Calculated properties

formula & case & functional & remark & final-state component of the Ga 2p CLS vs. the same atom in the defect-free cell [eV] \\
\hline
pseudomorphic Al0.25Ga0.75N/GaN(0001) & Ga atom (bonded to 3 N at 1.95 to 2.00 Å; 1.9 Å from the defect's centre; 4.1 Å into the GaN from the interface at the N face (000-1) of GaN) at an N vacancy (charge 0; spin moment 1 μB; 3.6 Å into the GaN from the interface at the N face (000-1) of GaN) in a stack & PBEsol ΔSCF on HSE06 geometries & atoms' shifts narrowly missed their lab check; one small model of the interface; the alloy is an ordered stand-in; includes a move of the unpaired electrons, which photoemission may not show & -0.58 \\